orthorhombic In₅La (Cmmm, no. 65) | r2SCAN+rVV10 | magnetic moment: 0.00 μB per atom
triclinic Al₂₇Sb₂₆N (P1, no. 1) | hybrid DFT (HSE06) | magnetic moment: 0.00 μB per atom
rhombohedral BiKTe₂ (R3̄m, no. 166) | r2SCAN+rVV10 | magnetic moment: 0.00 μB per atom
monoclinic Mo₇WLa₁₆O₄₈ (Cm, no. 8) | hybrid DFT (HSE06) | magnetic moment: 0.00 μB per atom
monoclinic Cd₄Ag₈Si₄TeS₁₅ (Cm, no. 8) | r2SCANh | magnetic moment: 0.00 μB per atom
triclinic Be₆Cd₂₃SrSe₃₀ (P1, no. 1) | HSEsol | magnetic moment: 0.00 μB per atom
tetragonal ZnCdHg₂S₄ (I4̄2m, no. 121) | r2SCAN+rVV10 | magnetic moment: 0.00 μB per atom
MnNi3Ga (C2/m) | DFT (r2SCAN) | magnetic moment: 0.98 μB per atom
zircon-type CrLuO₄ | r2SCAN+U | magnetic moment: 0.17 μB per atom
orthorhombic Ge₄TeSe₃ (Pmn2₁, no. 31) | r2SCAN+rVV10 | magnetic moment: 0.00 μB per atom
Sr6MnO8 (Fm-3m) | DFT (r2SCAN) | magnetic moment: 0.00 μB per atom
rhombohedral AlAsO₃ (R3̄, no. 148) | DFT (r2SCAN) | magnetic moment: 0.00 μB per atom
tetragonal Zr₃Ge (I4̄, no. 82) | DFT (r2SCAN) | magnetic moment: 0.00 μB per atom
triclinic SnHgCu₂Te₂S₂ (P1, no. 1) | r2SCAN+rVV10 | magnetic moment: 0.00 μB per atom
triclinic Co₅Te₄O₁₁Cl₄ (P1̄, no. 2) | r2SCAN+U+rVV10 (remark: the magnetic order is undecided) | magnetic moment: 0.12 μB per atom
stannite SnZnCu₂Se₄ | DFT (r2SCAN) | magnetic moment: 0.00 μB per atom